First-principles data

Ta3RhIr2 (P4/mmm) by r²SCAN => maximum ρλ over the transport axes 8.12 ×10⁻¹⁶ Ω m²
ZnAs (P-1) by r²SCAN => maximum ρλ over the transport axes 617 ×10⁻¹⁶ Ω m²
DyNiAl (P-62m) by r²SCAN => maximum ρλ over the transport axes 21.1 ×10⁻¹⁶ Ω m²
Ba2NiIr3O12 (C2/m) by r2SCAN+U => maximum ρλ over the transport axes 59.0 ×10⁻¹⁶ Ω m², current spin polarisation P -15 %
VNiAl2 (P4/mmm) by r²SCAN => maximum ρλ over the transport axes 18.9 ×10⁻¹⁶ Ω m²
Sr2CuZn7 (P-4m2) by r²SCAN => maximum ρλ over the transport axes 18.7 ×10⁻¹⁶ Ω m²
Ti5AgSn3 (P63/mcm) by r²SCAN => maximum ρλ over the transport axes 46.7 ×10⁻¹⁶ Ω m², current spin polarisation P 1 %
LaNi2Al10 (Cmcm) by r²SCAN => maximum ρλ over the transport axes 19.1 ×10⁻¹⁶ Ω m²